Simulation summary

## HfSnS2Te2 (space group P-3m1), +2% biaxial strain in the (0001) plane, other dimensions held
r2SCAN+D3(BJ) results
remark: doubtful
E_strained − E_unstrained: 7.961 meV/atom

## ZnHg4Se2Te3 (space group No. 119), -0.5% biaxial strain in the (001) plane
SOGGA results
E_strained − E_unstrained: 0.223 meV/atom
average in-plane stress (tensile positive): -0.223 GPa

## PbCdSTe (space group No. 160), +3% biaxial strain in the (0001) plane
DFT-PBEsol results
E_strained − E_unstrained: 11.64 meV/atom
average in-plane stress (tensile positive): 2.339 GPa

## delafossite LaCuO2 (space group No. 166), -0.8% biaxial strain in the (10-10) plane
r2SCAN+D4 results
E_strained − E_unstrained: 1.431 meV/atom
average in-plane stress (tensile positive): -1.603 GPa

## In2Al3As3Sb2 (space group No. 44), +1.5% biaxial strain in the (001) plane
PET-OMat-S (machine-learned potential) results
E_strained − E_unstrained: 2.851 meV/atom
average in-plane stress (tensile positive): 1.059 GPa

## tetradymite-type Bi2Te2Se, -1.5% uniaxial strain along [1-100]
MACE-MPA-0+D3(BJ) (machine-learned potential) results
E_strained − E_unstrained: 0.946 meV/atom
uniaxial stress σ (positive in tension): -0.634 GPa

## Al2Zr2TeSe (space group P4mm), +2% biaxial strain in the (110) plane
PET-OMat-S (machine-learned potential) results
E_strained − E_unstrained: 3.796 meV/atom
average in-plane stress (tensile positive): 1.497 GPa

## Pb7STe6 (space group No. 12), +1% biaxial strain in the (001) plane
SevenNet-0 (machine-learned potential) results
E_strained − E_unstrained: 1.431 meV/atom
average in-plane stress (tensile positive): 0.667 GPa

## MgSiO3 post-perovskite (space group Cmcm), +2.4% uniaxial strain along [100]
CHGNet 0.3.0 (machine-learned potential) results
E_strained − E_unstrained: 5.292 meV/atom
uniaxial stress σ (positive in tension): 8.814 GPa

## lonsdaleite Ge, +1.5% shear strain between [0001] and [1-100]
GFN1-xTB (tight binding) results
E_strained − E_unstrained: 0.463 meV/atom
stress in shear: 0.402 GPa

## Hf3Zr2CrN6 (space group No. 10), +2% uniaxial strain along [100]
PET-OMat-S (machine-learned potential) results
E_strained − E_unstrained: 3.850 meV/atom
uniaxial stress σ (positive in tension): 5.542 GPa

## Sc2Bi2TeSe (space group No. 99), +2% biaxial strain in the (100) plane
PET-OMAD-S (machine-learned potential) results
E_strained − E_unstrained: 4.521 meV/atom
average in-plane stress (tensile positive): 1.232 GPa

## CuBi2S3F (space group P21/m), +2% uniaxial strain along [010], other dimensions held
PET-OMat-S+D3(BJ) (machine-learned potential) results
E_strained − E_unstrained: 2.027 meV/atom
uniaxial stress σ (positive in tension): 1.621 GPa

## α-Ga2O3 (space group R-3c), -2.4% biaxial strain in the (10-10) plane
MACE-MPA-0 (machine-learned potential) results
E_strained − E_unstrained: 12.04 meV/atom
average in-plane stress (tensile positive): -8.274 GPa

## kyanite (Al2SiO5) (space group P-1), -2.4% uniaxial strain along [100], other dimensions held
rigid-ion Morse (force field) results
E_strained − E_unstrained: 6.589 meV/atom
uniaxial stress σ (positive in tension): -9.958 GPa

## SiN2 (space group No. 205), -1.2% uniaxial strain along [001]
mBEEF results
E_strained − E_unstrained: 2.906 meV/atom
uniaxial stress σ (positive in tension): -9.124 GPa

## Na2CrO4 (space group R-3), -0.5% biaxial strain in the (0001) plane
DFT-r2SCAN results
E_strained − E_unstrained: 0.185 meV/atom
average in-plane stress (tensile positive): -0.396 GPa

## Sr5CaO6 (space group No. 12), -3% biaxial strain in the (010) plane
MACE-MPA-0 (machine-learned potential) results
E_strained − E_unstrained: 18.81 meV/atom
average in-plane stress (tensile positive): -6.199 GPa

## Pb3CdSSe3 (space group No. 99), -1% biaxial strain in the (001) plane
DFT-r2SCAN results
E_strained − E_unstrained: 2.682 meV/atom
average in-plane stress (tensile positive): -1.395 GPa

## palmierite-type Sr3V2O8, +1% biaxial strain in the (10-10) plane
MACE-MPA-0 (machine-learned potential) results
E_strained − E_unstrained: 1.283 meV/atom
average in-plane stress (tensile positive): 1.367 GPa

## Cs2SnGeI6 (space group No. 160), -2% uniaxial strain along [11-20]
DFT-PBEsol results
E_strained − E_unstrained: 1.159 meV/atom
uniaxial stress σ (positive in tension): -0.423 GPa

## LiAgCrO4 (space group No. 82), +2.4% uniaxial strain along [001]
DFT (LDA) results
E_strained − E_unstrained: 0.492 meV/atom
uniaxial stress σ (positive in tension): 0.509 GPa

## 3R-AgGaO2, +1.6% uniaxial strain along [0001], other dimensions held
DFT (LDA) results
E_strained − E_unstrained: 4.075 meV/atom
uniaxial stress σ (positive in tension): 7.349 GPa

## Ge2SnSiO8 (space group No. 47), +2% uniaxial strain along [001], other dimensions held
MACE-MPA-0 (machine-learned potential) results
E_strained − E_unstrained: 4.796 meV/atom
uniaxial stress σ (positive in tension): 7.402 GPa

## chalcopyrite ZnSiAs2, -3.6% biaxial strain in the (110) plane, other dimensions held
DFT-PBEsol results
E_strained − E_unstrained: 35.22 meV/atom
average in-plane stress (tensile positive): -7.746 GPa

## As5P, two-dimensional (2D) nanosheet, +1.5% biaxial strain in its plane
DFT-PBEsol results
E_strained − E_unstrained: 4.172 meV/atom
average in-plane stress (tensile positive): 1.100 N/m

## NbMo2CrN2 (space group No. 99), +3% biaxial strain in the (001) plane
SevenNet-0 (machine-learned potential) results
E_strained − E_unstrained: 17.74 meV/atom
average in-plane stress (tensile positive): 8.244 GPa

## Pd2TeSeS2 (space group No. 1), -0.5% biaxial strain in the (001) plane
DFT-r2SCAN results
E_strained − E_unstrained: 0.478 meV/atom
average in-plane stress (tensile positive): -0.698 GPa

## CaLaPt2Ni6B2 (space group P6/mmm), +2% biaxial strain in the (0001) plane, other dimensions held
PET-OMat-S (machine-learned potential) results
E_strained − E_unstrained: 10.85 meV/atom
average in-plane stress (tensile positive): 6.008 GPa

## monoclinic SrBiO3, +3% biaxial strain in the (010) plane, other dimensions held
PET-OMAD-S (machine-learned potential) results
E_strained − E_unstrained: 20.40 meV/atom
average in-plane stress (tensile positive): 6.646 GPa

## Hg4ZnSe4Te (space group No. 44), -1% biaxial strain in the (001) plane
DFT-r2SCAN results
E_strained − E_unstrained: 0.840 meV/atom
average in-plane stress (tensile positive): -0.448 GPa

## ZnHgSSe (space group P3m1), -4.5% biaxial strain in the (10-10) plane, other dimensions held
vdW-DF-C09 results
E_strained − E_unstrained: 46.24 meV/atom
average in-plane stress (tensile positive): -6.580 GPa